Computed values

According to r2SCAN molecular dynamics, one impact of a neutral 25 eV Cl atom on clean (111)-oriented copper surface (normally incident on a substrate at 0 K, aimed 0.1 Å off the outermost copper atom, along a line 0.10 Å from top-layer copper and 1.36 Å from copper 2.1 Å beneath the top, depths from the outermost substrate atom, negative on the vacuum side) (remark: one trajectory, not a mean) has a gain in potential energy (at 0.7 fs) of -1.70 eV, a gain in potential energy (at 5.9 fs) of -2.66 eV, a gain in potential energy (at 11 fs) of -2.93 eV, a gain in potential energy (at 16.5 fs) of 9.10 eV, a gain in potential energy (at 18.7 fs) of 15.81 eV and a gain in potential energy (at 32.6 fs) of 5.04 eV.
At the PBEsol (partly with r2SCAN force constants) + T-matrix and Boltzmann transport level, interstitial iron (Fe_{i}) in cubic BN (net charge -1, 1 unpaired e⁻, 1E20 defects/cc, free-carrier scattering omitted) (remark: the same calculation in r2SCAN missed its lab check on dopants that give free carriers; the defect's scattering is probably a little low; leaves out scattering by the defect's spin or reorientation; may not be converged in the phonon mesh; from a small supercell, whose images affect the defect strongly; sensitive to a small gap between the defect's levels) shows a lattice thermal conductivity at 300 K (free paths limited by boundaries to 20 nm) of 48.1 W/(m K), a lattice thermal conductivity at 300 K (free paths limited by boundaries to 100 nm) of 94.4 W/(m K) and a lattice thermal conductivity at 300 K (free paths limited by boundaries to 1000 nm) of 135 W/(m K).
At the r2SCAN meta-GGA level, an O atom (bonded to 4 In; 3.27 Å from the defect) at interstitial H (charge +1; as a hydroxyl; nearest metals Ga at 2.4 Å, In at 2.5 Å, In at 2.8 Å, In at 2.9 Å and In at 3.0 Å) in amorphous In-Ga-Zn-O (In:Ga:Zn = 3:2:1) (remark: such values missed their lab check; a learned potential made the glass) shows a quadrupole coupling C_Q of ¹⁷O of 2.84 MHz and a field-gradient asymmetry η of 0.57.
According to r2SCAN molecular dynamics, the recoil ejection of GeH from the surface of Ge(100)-(2×1):OH,H (one OH and one H per dimer, same-side OH ordering along the row) (COM kick to GeH along the outward normal, E_recoil = 8.223 eV, 3 Ge-Ge bonds to slab, group's Ge at depth 2.12 Å from topmost atom, A_cell = 1.28 nm², T = 0 K, one run) has a greatest force pulling the GeH back of 4.08 eV/Å, a rise of the GeH at the greatest force of 1.09 Å, an angle of its flight from the normal (as the GeH comes clear) of 29 degrees, a kinetic energy of its lateral motion (as the GeH comes clear) of 0.24 eV, a kinetic energy of its rotation and vibration (as the GeH comes clear) of 0.41 eV and a kinetic energy of the slab (as the GeH comes clear) of 0.59 eV.